{"compound": "near-interfacial O_i defect in the SiO2-on-4H-SiC(11-20) structure", "system": "interface 2, site 7.4 Å inside 4H-SiC, bonding (1C, 2Si) at +2 and 4Si at -2", "method": "HISS", "remark": "one site in one model; the same calculation in HSE06 missed its lab check", "transition level above valence band of 4H-SiC (+1/0) [eV]": 0.64}